Simulation summary

Crystal & Symmetry & Case & Functional & Remark & Result \\
\hline
calcium magnesium silicide (Ca$_{7}$Mg$_{6}$Si$_{14}$) & P6/mmm, No. 191 & - & r²SCAN, for the best-conducting or the mean polarisation & above a zero of ε1 at 1.06 eV that is too damped to count & lowest plasmon resonance energy (max-conductivity or avg. polarization) 14.37 eV \\
mercury tin fluoride (Hg$_{5}$Sn$_{2}$F$_{12}$) & P$\bar{1}$, No. 2 & - & HSE06 hybrid DFT & - & calculated band-gap energy 2.45 eV \\
InGa$_{2}$AsTe$_{3}$ & Cm, No. 8 & temperature: 300, bands: hse06, carriers: holes, doping: 19 & strained cells' stresses (r²SCAN+rVV10) & - & longitudinal elastic constant c$_{l}$ (input to AMSET) 70 GPa \\
Tl$_{2}$Bi$_{2}$TeSe$_{3}$ & R3m, No. 160 & - & r2SCAN meta-GGA & - & electronic dielectric constant 17.20; lowest optical phonon frequency at Γ 26 cm-1; ω$_{max}$(Γ) with LO–TO splitting 157 cm-1 \\